Calculated properties

Compound; Symmetry; System; Theory; Remark; Result
intermetallic NbPt; P4/mmm, #123; neutral interstitial H atom (H_{i}), simulation box of 32 atoms; r2SCAN; -; N(E) within ~0.4 eV of EF 0.553 states/eV per atom
Hf3Ta2S2Se8; P1, #1; -; HISS; -; N(E) within ~0.4 eV of EF 0.216 states/eV per atom
scandium bismuth arsenide (Sc4BiAs2); P2_1/m, #11; Sn-on-Bi substitution (SnBi), 1 of 4 replaced; vdW-DF2; -; N(E) within ~0.4 eV of EF 0.686 states/eV per atom
La4Si3; I-43d; neutral La vacancy, 28-atom cell; r2SCAN; -; N(E) within ~0.4 eV of EF 0.660 states/eV per atom
hcp Fe; P63/mmc; Ta substituting for Fe, 1 in 36; PBEsol; doubtful: it relaxed to a cell whose proportions differ from the given one's by over 8%; "N(E) within ~0.4 eV of EF 1.262 states/eV per atom; spin polarization near EF -0.81 %; total spin magnetic moment of the cell 0.351 Bohr magnetons; largest local magnetic moment (spin contribution) 0.934 Bohr magnetons"
tungsten vanadium oxide (WV2O6); P4_2/mnm, #136; Cr-on-W substitution (Cr_{W}), 1 of 4 replaced; PBEsol; -; "N(E) within ~0.4 eV of EF 0.520 states/eV per atom; spin polarization near EF 53.27 %; total spin magnetic moment of the cell 15.26 Bohr magnetons; largest local magnetic moment (spin contribution) 2.297 Bohr magnetons"
corundum-type V2O3; R-3c; Br substituting for O, 1 in 24; HSE06; doubtful: the cell isn't fully relaxed; "N(E) within ~0.4 eV of EF 0.052 states/eV per atom; spin polarization near EF 100 %; total spin magnetic moment of the cell 33 Bohr magnetons; largest local magnetic moment (spin contribution) 1.776 Bohr magnetons"
intermetallic BaMgCu; P4/nmm, #129; neutral vacant Mg site (VMg), simulation box of 24 atoms; r2SCAN; -; N(E) within ~0.4 eV of EF 0.701 states/eV per atom
nickel indium telluride (Ni5InTe); P4/mmm, #123; I-on-Te substitution (ITe), 1 of 4 replaced; r2SCAN; -; N(E) within ~0.4 eV of EF 0.666 states/eV per atom
Ag3PSe4; P-43m, #215; -; PBEsol; -; N(E) within ~0.4 eV of EF 0.271 states/eV per atom
Nb4IrPd3Si4; Pm; neutral C interstitial, 24-atom cell; r²SCAN+SOC; -; N(E) within ~0.4 eV of EF 0.487 states/eV per atom
intermetallic Mn3Fe4; R3, #146; -; r²SCAN+rVV10; doubtful: the cells may be in different spin or electronic states, so their differences needn't come from the stated change; "N(E) within ~0.4 eV of EF 0.935 states/eV per atom; spin polarization near EF 44.59 %; largest local magnetic moment (spin contribution) 2.554 Bohr magnetons"
Sc4BiTe2S; Pmmm, #47; -; vdW-DF-cx; -; N(E) within ~0.4 eV of EF 0.630 states/eV per atom
strontium palladium silicide (SrPd6Si4); P-6m2, #187; neutral vacant Pd site (VPd) (11-fold site), simulation box of 33 atoms; BEEF-vdW; -; N(E) within ~0.4 eV of EF 0.390 states/eV per atom
Nb14WPt; Cmmm; V substituting for Nb (site 3 of 6), 1 in 28; PBEsol; -; N(E) within ~0.4 eV of EF 1.018 states/eV per atom
Ti3Si; Pm-3n; -; r²SCAN+SOC; -; N(E) within ~0.4 eV of EF 1.348 states/eV per atom